According to PBEsol, the band of the Si-O stretch of O bonded to Ru and Si (mixed with the Si-O stretch of OH bonded to Si; one mode per cell) at the reacting site before the step O-H* + O-Ru(EtCp)* → (O)2Ru* + EtCpH (earlier: Ru(EtCp)(dmpd) binds at O-H and loses dmpd as Hdmpd; dmpd = 2,4-dimethylpentadienyl) on SiO2 (amorphous, surface OH: 4.1 nm⁻²) (1.5 nm² cell) (remark: not checked against measurements; one small patch, and a learned potential made the glass; rough, from few k-points) has an IR intensity per cell summed over both in-plane directions of 390 km/mol. At the r2SCAN+rVV10 level, the band of the rock of CH3 bonded to Si (2 modes per cell) at the reacting site after the step SiH3CH3(g) → SiH3* + CH3* (at the two atoms of one dimer (bare Si and bare Si)) on Si(001)-(2×1):H surface (termination intact outside the sites involved) (2.4 nm² cell) (remark: not checked against measurements; the product may have lower forms) shows an integrated IR absorption intensity per cell, polarised along the surface normal of 0.2 km/mol.